Calculated properties

Formula, Symmetry, System, Theory, Remark, Result
Ga3In2P4As(100) slab, Imm2, t_film = 4.0 Å, hybrid DFT (HSE06), -, calculated Eg (direct) 2.146 eV
PbLa5SiO12, C2, -, v2-sregTM, -, calculated electronic band gap 0.00 eV
Zn2SiF8(001) slab, C2/m, t_film = 8.5 Å, r2SCAN+D3(BJ), -, ionization potential 8.77 eV
Ni4Zn, R-3m, "(10-11) surface, 4.3 Å film", MACE-MPA-0 (machine-learned potential), -, γ_surf 1.90 J/m^2
Cu2LaO4, I41/a, "neutral oxygen monovacancy, 28-atom supercell, elemental reference states", r2SCAN+D4, doubtful: it includes the strain energy of another functional's geometry, formation energy E_f 2.52 eV
Al3ZnTi2(100) slab, Cmmm, t_film = 7.7 Å, DFT (PBEsol), -, DOS near EF (about ±0.2 eV) 0.643 states/eV per atom
CrSbSe, P213, "(001) surface, 12.6 Å film", DFT (r2SCAN), -, mean nearest-neighbour (NN) spacing 2.574 Å; slab thickness between the outermost nuclei 11.19 Å; closest atom–atom distance 2.490 Å
Fe4As4SbP3, Cm, -, PET-OMat-S (machine-learned potential), -, ΔHf -0.28 eV per atom
CaSb(10-10) slab, P63/mmc, t_film = 8.2 Å, HISS, -, ionization potential 3.23 eV
Ba4N2HBr(11-20) slab, R-3m, t_film = 4.0 Å, DFT (r2SCAN), -, ionization potential 2.19 eV
Ga2MoTi2(100) slab, P4/mbm, t_film = 13.5 Å, BEEF-vdW, -, work function φ 4.42 eV
SnPb2STe2(11-20) slab, P3m1, t_film = 8.8 Å, DFT (PBEsol), -, γ_surf 0.31 J/m^2